Computed values

With r2SCAN+D3(BJ)-ATM, we obtain for Ga2ZnGeO6 (P-3m1) an energy of formation of -1.8 eV per atom.
With PET-MAD-S 1.6 (machine-learned potential), we obtain for Ca4Cs4SbPAs2 (I4mm) an energy of formation of -1.0 eV per atom.
With HSE06, we obtain for Ag3Pd4 (I4/mmm) an energy of formation of -0.1 eV per atom.
With r2SCAN, we obtain for Sr3As2 (P-3m1) (remark: doubtful: it relaxed to a cell whose proportions differ from the given one's by over 8%) an energy of formation of -1.3 eV per atom. In the lab, Sr3As2 (phase not stated) shows a formation enthalpy of -147.3 kcal/mol, or -1.278 eV/atom (298 K).
Calculations on InZn3Ag4La2 (Amm2) with HSE06 yield an energy of formation of -0.3 eV per atom.
With HSE06, we obtain for filled β-cristobalite-type TaCsN2 (Fd-3m) an energy of formation of -1.0 eV per atom.
Calculations on BiKS2 (R3m) with optB88-vdW yield an energy of formation of -1.1 eV per atom.
Calculations on La3ZrO (Pm-3m) with HSE06 (remark: doubtful: it includes the strain energy of another functional's geometry) yield an energy of formation of -1.0 eV per atom.
With LDA, we obtain for Ti3CuRh2 (Cmmm) (remark: doubtful: it includes the strain energy of another functional's geometry) an energy of formation of -0.5 eV per atom.
With HSE06, we obtain for Sn2HgPb3Te6 (Amm2) an energy of formation of -0.3 eV per atom.
Calculations on PbHgAg2S2Se2 (Fmm2) with PBEsol yield an energy of formation of -0.1 eV per atom.
With optB86b-vdW, we obtain for Ga2In3As2Sb3 (R3m) (remark: doubtful: it includes the strain energy of another functional's geometry) an energy of formation of -0.1 eV per atom.
Calculations on AgYBaSSe2 (Cmcm) with PBEsol yield an energy of formation of -1.6 eV per atom.
Calculations on Ga6PSb5 (P3m1) with r2SCAN yield an energy of formation of -0.2 eV per atom.
With PBEsol, we obtain for HfSi6C2Ge5 (R3m) an energy of formation of 0.2 eV per atom.
With LDA, we obtain for Ga2CoRh3 (P2/m) (remark: doubtful: it includes the strain energy of another functional's geometry) an energy of formation of -0.4 eV per atom.
With HSE06, we obtain for CaPtP (I41md) an energy of formation of -1.2 eV per atom.
With r2SCAN, we obtain for TiSi2C3 (P6_3mc) an energy of formation of -0.3 eV per atom.
With SG4, we obtain for In4BAs3Sb2 (R3m) an energy of formation of 0.2 eV per atom.
Calculations on Ti3Ta3Ge2Si (P-62m) with PET-OMat-S (machine-learned potential) yield an energy of formation of -0.5 eV per atom.
Calculations on Mg2BiSbO6 (R-3) with r2SCAN yield an energy of formation of -2.0 eV per atom.
Calculations on TaTi2ZrGe2 (P4mm) with HSE06 (remark: doubtful: it includes the strain energy of another functional's geometry) yield an energy of formation of -0.7 eV per atom.
Calculations on Rh3IrP4S4 (R3) with HSE06 yield an energy of formation of -1.0 eV per atom.
With optB88-vdW, we obtain for AlAg4Y (F-43m) an energy of formation of -0.2 eV per atom.